hexagonal Sc3Cu2Ag3 [P-62m, #189] by r2SCAN meta-GGA -> elastic constant C11 155 GPa, elastic constant C12 69.6 GPa, elastic constant C13 70.6 GPa, elastic constant C33 107 GPa, elastic constant C44 37.3 GPa
tetragonal Sr2CuO2Se [P4/mmm, #123] by r2SCAN meta-GGA -> shortest Cu–O bond length 1.96 Å, shortest Sr–O bond length 2.58 Å, shortest Sr–Se bond length 3.30 Å
orthorhombic AlCrF5 [Immm, #71] by r²SCAN+U -> conduction-band effective mass along a 1.8 mₑ, electron effective mass along the b axis 2.3 mₑ, electron effective mass along the c axis 3.0 mₑ
hexagonal La3Pt2AgIn3 [P-62m, #189] by r2SCAN meta-GGA -> absorption cross section per particle volume (C_abs/V) for a small sphere immersed in water, 400 to 700 nm 18 μm²/μm³, absorption cross section per particle volume (C_abs/V) for a small sphere immersed in water, 700 to 1350 nm 4.3 μm²/μm³
FrBrCl3 [P1] by r²SCAN+rVV10 -> m*_DOS (electrons) 6.1 mₑ, NC (300 K) 3.8e+20 per cm³, spacing of the two lowest CBs 0.03 eV, hole mass 4.2 mₑ, hole density-of-states effective mass 6.3 mₑ, hole effective density of states (Nv) at 300 K 4e+20 per cm³
monoclinic AgSn2As3 [Cc, #9] by r²SCAN+rVV10 -> elastic constant C11 93.5 GPa, elastic constant C12 43.2 GPa, elastic constant C13 37.2 GPa, elastic constant C22 97.9 GPa, elastic constant C23 38.6 GPa, elastic constant C33 101 GPa
Mn3Ga4 [C2/m] by r2SCAN meta-GGA (remark: metallic, and in good metals electrons carry most of the heat) -> B/G 2.01, longitudinal wave speed cL 4.37 km/s, transverse acoustic velocity 2.39 km/s, Debye-averaged speed of sound 2.66 km/s, θD 318 K, minimum lattice thermal conductivity 0.82 W/(m K)
tetragonal Ag9Ga2Sn [P4/mmm, #123] by r2SCAN meta-GGA -> Ag 4d orbital occupancy per atom 9.8, centre of gravity of the occupied Ag 4d states with respect to the Fermi energy -5.08 eV, Ga 4s orbital occupancy per atom 1.5, centre of gravity of the occupied Ga 4s states with respect to the Fermi energy -6.36 eV, Ga 4p orbital occupancy per atom 2.5, centre of gravity of the occupied Ga 4p states with respect to the Fermi energy -3.34 eV